Calculated properties

the cleavage of the Al–As bond by H3PO4 in water for the Al(OH)2(H2O)-AsH2 cluster model of AlAs (3 further explicit waters, etchant at 1 mol/L, a path on which the metal first binds the new group) was studied in LC-ωPBE-D3(BJ)/SMD//B3LYP-D4 (remark: this method missed its lab check; includes the metal's uptake of water; the metal may hold too few waters), where its ΔG(separated reactants → reactant complex) at 25 °C equals -20.4 kJ/mol, its G_rel of the 1st TS (forming Al–O bond, 25 °C, zero at separated reactants) equals 7.9 kJ/mol, its G(first intermediate) − G(separated reactants) at 25 °C (intermediate with the bond intact and a new non-water group on the metal) equals 2.1 kJ/mol, its G(TS2, 2 H transfers) − G(separated reactants) at 25 °C equals 2.8 kJ/mol, its ΔG of the second intermediate vs. separated reactants (bond intact, new ligand other than H2O on the metal, 25 °C) equals -52.9 kJ/mol and its ΔG(TS3, H transfer) vs. separated reactants at 25 °C equals -8.4 kJ/mol.
Within TASK on r2SCAN+rVV10 geometries, a shorted capacitor of polar (Pca21) HfO2 (001) between Ti-ended TiN(111) electrodes (8 cation planes thick, rock-salt TiN strained to fit the film, abrupt single-domain model, polarization counted from cubic fluorite, with 1 O added for each outermost cation at its top interface, at the bottom electrode) (remark: the same calculation in r2SCAN+rVV10 missed its lab check; includes any change in the interface's bonding) is found to have a change in electron barrier height on polarisation reversal (pointing away from the electrode minus towards it) of -0.23 eV.
Within RPBE, GeTe in R3m (polar rhombohedral structure, in biaxial tension in (10-10), equal strains in the plane, free along its normal) (remark: not checked against measurements; in r2SCAN an instability sets in before the peak) is found to have a theoretical biaxial strength at the first true-stress peak of 2.71 GPa and a biaxial engineering strain ε_peak corresponding to the peak stress of 14 %.
The removal of one surface atom as Ag(g) on initially unpassivated silver (100) surface with fluorine adsorbed to an areal density of 9.0 atoms/nm² (1.33 nm² cell) was studied in rev-vdW-DF2//r2SCAN+rVV10 (remark: not checked against measurements; an upper bound), where its E_rem, lowest value among the sites found, any ligands sourced from the surface equals 3.24 eV.
An O atom (bonded to 1 In and 2 Ga; 2.89 Å from the defect) at interstitial H (charge -1; as a hydroxyl; nearest metals Ga at 2.5 Å, Ga at 2.6 Å, Ga at 2.8 Å, Ga at 3.0 Å and Ga at 3.2 Å) in amorphous indium gallium oxide with an atomic In:Ga ratio of 1:5 was studied in r²SCAN (remark: not checked against measurements; a learned potential made the glass; metals trap two of the electrons, and in HSE06 such forms are almost never as stable as charge +1; includes a lasting rearrangement of the glass; without the cell's charged background, about 0.2 eV higher per unit of positive charge; with the core hole its sign may differ), where its initial-state O 1s core-level shift (CLS) from the mean O binding energy in the defect-free film equals -0.27 eV and its O 1s binding energy shift in the initial-state approximation, relative to the same atom without the defect equals 0.01 eV.
Within rev-vdW-DF2, the reaction Ta(NH3)Cp(CO)2* → Ta(NH2)Cp(CO)2* + H* on N-terminated ε-TaN(10-11) is found to have a N–H distance in the transition state, breaking bond of 1.36 Å, a ν‡ (magnitude of the imaginary frequency, fixed slab) of 1419 cm^-1, a net Bader charge on the adsorbate in the activated complex of -1.15 e and a ΔE_ZPE‡ for the forward reaction of -0.15 eV.
Within RPBE//r2SCAN+rVV10, the etch step (*Ge)2(*GeH)GeF + F(g) → (*Ge)(*GeH)GeF2 + *Ge• (F• breaking the Ge-Ge back bond) on dimer-reconstructed Ge(100)-(2×1) surface with each dimer atom capped by one H (1.28 nm² cell) (remark: r2SCAN+rVV10 missed its lab check on barriers; a barrierless path may exist; a lower path may exist; its electronic state is in doubt; semilocal DFT tends to lower or remove radicals' barriers; the etchant has already bound at the start; the saddle may be that of another motion) is found to have an activation barrier relative to the initial state of 0.06 eV and a transition state energy with respect to the separated reactants of -2.85 eV.
Within ωB97X-D3(BJ), the product adduct in the gas-phase ligand-exchange reaction of Rh(CH3)Cl2 with Al(CH3)3 to give Rh(CH3)2Cl and Al(CH3)2Cl (triplet) is found to have a S_rel (298 K, 1 bar, separated reactants as zero) of -173.0 J/(mol K), an additional inter-reactant Cl–Al bond distance of 2.29 Å, a MBO of the extra Cl–Al bond between the two reactants of 0.61, a Σq_Hirshfeld (atoms of reactant 1) of 0.06 e and an α minus β electron population on the first reactant's atoms of 1.88.
Within ωB97X-D3(BJ), the gas-phase ligand-exchange reaction WBr5 + SiCl4 → WBr4Cl + SiBrCl3 is found to have a reacting W-Br bond length in reactant 1 of 2.39 Å, a W–Br Mayer bond order in the first reactant (reacting bond) of 1.20, a W Hirshfeld charge (first reactant) of 0.39 e, a reacting Si-Cl bond distance in reactant 2 of 2.02 Å, a Mayer bond order (MBO) of the reactive Si–Cl bond in the second reactant of 1.25 and a Hirshfeld charge at the Si center of the second reactant of 0.34 e.
Within optB86b-vdW on r2SCAN geometries, vacancy-mediated Be diffusion in niobium trialuminide (NbAl3) in I4/mmm, tetragonal (on Al's site, paired with a vacancy of Al, rich limits set by the pure elements or spontaneous vacancies, ignoring other compounds) (remark: the same calculation in r2SCAN missed its lab check; diffusion in real samples may be far faster) is found to have a Q with thermal equilibrium vacancies (Nb-rich limit) of 2.83 eV and a Q with thermal equilibrium vacancies (Al-rich limit) of 3.39 eV.
thermal ALD of IrSi on Si-terminated IrSi(011) (axes b < a < c) from Ir(EtCp)(cod), then SiH2I2 (doses: 10 Pa for 2 s then 100 Pa for 10 s, with 5 s purges, cod: 1,5-cyclooctadiene) was studied in a mean-field microkinetic model on optB88-vdW//rev-vdW-DF2 (worse than guessing on published processes) (remark: this model missed its lab check; growth from the precursor alone may be false; the model has no sink for the precursor's carbon, so any that stays limits growth; some by-products' volatility is assumed; no growth of IrSi, with solid C favoured; that may be false, as this functional puts deposition too far uphill), where its net growth per cycle (GPC) of Ir at 300 °C equals 0.00 atoms/nm² and its net growth per cycle (GPC) of Si at 300 °C equals 0.00 atoms/nm².
Re randomly substituted for Ta in tantalum metal (Ta) in Im-3m, cubic (12.0 per 100 lattice sites, atoms at rest, averaged over directions) was studied in LDA + Kubo-Greenwood on PBEsol geometries, where its residual resistivity ρ0 equals 10.6 uOhm cm and its ρ_res/c (c = defect concentration) equals 0.88 μΩ cm per % of sites.
the reaction MoO2(acac)2* + H* → MoO2(acac)* + Hacac* on Mo(321) precovered with 7.8 H per nm² (1.67 nm² cell, Hacac: acetylacetone (enol), acac: acetylacetonate) was studied in harmonic transition-state theory on optB88-vdW//rev-vdW-DF2 (remark: the same calculation in rev-vdW-DF2 missed its lab check on clean surfaces' barriers; the barrier may be far too high, as the path may not begin at the reactant's lowest pose; DFT didn't follow the whole path; may be too fast, as any rise to the separated fragments isn't counted), where its log10 of the forward rate constant in s⁻¹ at 200 °C, per site at unit coverages equals -2.8, its log10 of the forward rate constant in s⁻¹ at 300 °C, per site at unit coverages equals 0.0 and its log10 of the forward rate constant in s⁻¹ at 400 °C, per site at unit coverages equals 2.0.
Within PBEsol + non-self-consistent spin-orbit coupling on rescaled r2SCAN geometries, a freestanding nanowire (growth direction [100], diameter 1.15 nm) of Al3Hf in I4/mmm, tetragonal (D022 structure, 24 atoms per repeat, as Al18Hf6, 300 K, current along the wire) (remark: not checked against measurements; partly reconstructed from the ideal cut) is found to have a conductance in the ballistic limit of 5.29 G₀, a ballistic conductance per unit area of 0.395 ×10¹⁵ S/m², a ratio of ballistic conductance per cross-sectional area to that of the bulk of 0.769 and a relative conductivity σ/σ_bulk (constant-τ approximation, same τ for both) of 0.279.
Within optB88-vdW//rev-vdW-DF2, (CH3)2NNH2* → CH3N(CH2)NH2* + H* on Rh(111) precovered with 7.9 NH/nm² (1.01 nm² cell) (remark: the same calculation in rev-vdW-DF2 missed its lab check on clean surfaces' barriers; the barrier may be too high, as the path starts above the reactants' lowest state; it binds differently on the clean surface) is found to have a coverage-induced shift of the transition-state energy from its clean-surface value, both relative to the gas phase of 1.61 eV.
An O atom (neighbours Ga at 1.87 Å (which has 5 O), In at 2.08 Å (4 O), In at 2.21 Å (5 O); 1.61 Å from the defect) at an O vacancy (charge +2; the missing O was bonded to 2 In, 1 Ga and 1 Zn; nearest metals In at 2.1 Å, Ga at 2.4 Å, In at 2.7 Å, Zn at 2.7 Å and In at 3.5 Å) in amorphous In-Ga-Zn oxide (In:Ga:Zn = 2:1:1) was studied in HSE06 on r2SCAN geometries (remark: such values missed their lab check; a learned potential made the glass), where its NQCC C_Q for ¹⁷O equals 5.03 MHz and its EFG asymmetry parameter η equals 0.56.